Computed values

## Mo (space group #229), pair of substitutional aluminum (replacing molybdenum) and interstitial boron atoms, 108-site supercell, 3.51 Å apart, sharing 2 host neighbours, B beside 6 Mo
r2SCAN results
shortest B-Mo distance: 1.98 Å